Calculated properties

Calculations on Ti2MoMn3 (space group P4/mmm) with PET-OMat-S (machine-learned potential) (remark: without LO-TO splitting) yield a highest optical phonon frequency at Γ of 312 1/cm. With PBEsol, we obtain for Ba₂SrMg (space group P4mm) (remark: without LO-TO splitting) a highest optical phonon frequency at Γ of 163 1/cm. With PBEsol, we obtain for CaMg₂Zn₉ (space group C2/m) (remark: doubtful: it relaxed to a cell whose proportions differ from the given one's by over 8%; without LO-TO splitting) a highest optical phonon frequency at Γ of 263 1/cm. With PET-MAD-S 1.6 (machine-learned potential), we obtain for InGaBSb₃ (space group Imm2) (remark: without LO-TO splitting) a highest optical phonon frequency at Γ of 497 1/cm. Calculations on Sc2GeTe (space group R3m) with PBEsol (remark: without LO-TO splitting) yield a highest optical phonon frequency at Γ of 257 1/cm. Calculations on Y2GaTe (space group R-3m) with PET-OMAD-S (machine-learned potential) (remark: without LO-TO splitting) yield a highest optical phonon frequency at Γ of 191 1/cm. With PBEsol, we obtain for Ta2Nb2CrN5 (space group I4mm) (remark: not the ground state; without LO-TO splitting) a highest optical phonon frequency at Γ of 603 1/cm. With PET-OMat-S (machine-learned potential), we obtain for Mn3Zn2Ga2 (space group C2/m) (remark: without LO-TO splitting) a highest optical phonon frequency at Γ of 229 1/cm.